Simulation summary

crystal  space group  functional  atomic volume [Å^3/atom]
InAl2N3  Cmc21  r2SCAN-L  11.9
InGa4AlNP5  Cm  PET-MAD-S 1.6 (machine-learned potential)  19.4
LaO2  P-1  DFT-PBEsol  15.8
CsRbMg2P2  P4mm  DFT-PBEsol  27.2
InAlP2  P3m1  PET-OMat-S+D3(BJ) (machine-learned potential)  22.8
TiAu5  P-62m  OFR2  16.8
Pb4CdSe2Te3  R3m  GFN1-xTB (tight binding)  28.2
Cs2Na2SeTe  P4mm  r2SCAN+SOC  37.1